Simulation summary

formula & case & method & remark & result \\
\hline
pristine tungsten (110) substrate & C atom (in C8H21N2Si; bonded to 3 H and C; one of 3 alike) of reacted SiH2(NEt2)2 (split into C8H21N2Si (on W) and H (on W)), adsorbate coverage of 0.67 per nm² & RPBE ΔSCF on r2SCAN+rVV10 geometries & its lab check passed, but had no case like this; other products may be lower; the hole is probably overscreened in this small cell; a charge-transfer final state, so the main line may lie higher & core-level C 1s binding energy (from the Fermi level, calibrated to one measured line) 285.60 eV \\
pristine copper (111) substrate & C atom (in C8H13Pt; bonded to 3 H and Pt; one of 2 alike) of the adsorbed product of the step Pt(MeCp)Me3 → Pt(MeCp)Me2* + Me*, adsorbate coverage of 1.14 per nm² & RPBE ΔSCF on r2SCAN+rVV10 geometries & its lab check passed, but had no case like this; the product may have lower forms & core-level C 1s binding energy (from the Fermi level, calibrated to one measured line) 283.92 eV \\
silicon (100) surface in the 2×1 reconstruction with one fluorine atom bonded to each dimer atom & C atom (bonded to 3 H and N; C-N 1.47 Å; one of 2 alike) of intact adsorbed Sn(NMe2)4, adsorbate coverage of 0.85 per nm² & PBEsol ΔSCF on r2SCAN+rVV10 geometries & its lab check passed, but had no case like this; at best metastable, as a reacted form is lower & core-level C 1s binding energy (from the vacuum level of the adsorbate-free surface, calibrated to one measured line) 291.56 eV \\
(010)-oriented β-Ga2O3 with a hydroxylated surface (terminal OH: 5.8 × 10¹⁴ cm⁻², bridging OH: 5.8 × 10¹⁴ cm⁻²) & C atom (bonded to H and 2 O) of intact adsorbed HCOOH, adsorbate coverage of 0.73 per nm² & PBEsol ΔSCF on r2SCAN+rVV10 geometries & its lab check passed, but had no case like this; partly dissociated, with a bond stretched by over 18%; at best metastable, as a reacted form is lower; less sure, as electrons probably drifted into a level that the hole pulls down & core-level C 1s binding energy (from the vacuum level of the adsorbate-free surface, calibrated to one measured line) 294.10 eV \\
amorphous Ta2O5 with 4.7 OH per nm² & C atom (in C3H7AlO; bonded to 3 H and C; 1.6 Å above the adsorbate-free surface's top heavy atom) of the adsorbed product of the step O-H* + O-AlMe(OiPr)* → (O)2Al(OiPr)* + CH4 (earlier: AlMe2(OiPr) monomer binds at O-H and loses Me as CH4), coverage 0.79 per nm² & r2SCAN ΔSCF on r2SCAN+rVV10 geometries & its lab check passed, but had no case like this; one small patch, and a learned potential made the glass; the surface is metastable, as it has a lower form; the product may have lower forms & core-level C 1s binding energy (from the vacuum level of the adsorbate-free surface, calibrated to one measured line) 289.72 eV \\
β-Si3N4 (0001) surface without adsorbates & C atom (bonded to O and W; one of 3 alike) of intact adsorbed W(CO)6, adsorbate coverage of 0.67 per nm² & r2SCAN ΔSCF on r2SCAN+rVV10 geometries & its lab check passed, but had no case like this; the surface is metastable, as it has a lower form & core-level C 1s binding energy (from the vacuum level of the adsorbate-free surface, calibrated to one measured line) 290.21 eV \\
germanium (100) surface in the 2×1 reconstruction with one hydrogen atom bonded to each dimer atom & C atom (in C4H13N2Si; bonded to 3 H and N; one of 4 alike) of the adsorbed product of the step Ge-H* + SiH(NMe2)3 → Ge-SiH(NMe2)2* + HNMe2, adsorbate coverage of 0.78 per nm² & HSE06 ΔSCF on r2SCAN+rVV10 geometries & its lab check passed, but had no case like this; the product may have lower forms & core-level C 1s binding energy (from the vacuum level of the adsorbate-free surface, calibrated to one measured line) 290.00 eV \\
TMS-functionalized α-cristobalite SiO2(101) with 2.4 O-TMS and 2.4 OH per nm² & C atom (in C10H10Ni; bonded to H, 2 C and Ni; one of 8 alike) of reacted NiCp2 (turned into C11H13Ni (with CH3 from the slab, on Si)), adsorbate coverage of 0.61 per nm² & HSE06 ΔSCF on r2SCAN+rVV10 geometries & its lab check passed, but had no case like this; one of several forms of this termination; other products may be lower & core-level C 1s binding energy (from the vacuum level of the adsorbate-free surface, calibrated to one measured line) 288.94 eV \\
bare NiSi(010), in the setting Pnma, whose b is the shortest axis & C atom (bonded to 3 H and N; C-N 1.48 Å; one of 2 alike) of intact adsorbed Ta(NMe2)5, coverage 0.44 per nm² & r2SCAN ΔSCF on r2SCAN+rVV10 geometries & its lab check passed, but had no case like this; the thin slab distorts; the surface is metastable, as it has a lower form; at best metastable, as a reacted form is lower & core-level C 1s binding energy (from the Fermi level, calibrated to one measured line) 285.60 eV \\
O(2×1)/Mo(110) with threefold-hollow adsorption at θ_O = 0.5 & C atom (in C4H10N; bonded to 3 H and C; C-C 1.51 Å) of reacted Hf(NEt2)4 (split into C12H30HfN3 (on O) and C4H10N (on Mo)), adsorbate coverage of 0.55 per nm² & PBEsol ΔSCF on r2SCAN+rVV10 geometries & its lab check passed, but had no case like this; other products may be lower & core-level C 1s binding energy (from the Fermi level, calibrated to one measured line) 284.45 eV \\
amorphous InGaZnO4 surface at a coverage of 6.9 OH per nm² & C atom (bonded to 3 H and C; one of 4 alike) of intact adsorbed Hf(NEtMe)4, adsorbate coverage of 0.43 per nm² & PBEsol ΔSCF on r2SCAN+rVV10 geometries & its lab check passed, but had no case like this; one small patch, and a learned potential made the glass; the surface is metastable, as it has a lower form; at best metastable, as a reacted form is lower & core-level C 1s binding energy (from the vacuum level of the adsorbate-free surface, calibrated to one measured line) 289.79 eV \\
bare bixbyite In2O3(111) & C atom (in CHO2; bonded to H and 2 O) of reacted HCOOH (split into CHO2 (on In) and H (on O)), coverage 0.56 per nm² & HSE06 ΔSCF on r2SCAN+rVV10 geometries & other products may be lower; less sure, as electrons probably drifted into a level that the hole pulls down & core-level C 1s binding energy (from the vacuum level of the adsorbate-free surface, calibrated to one measured line) 294.19 eV \\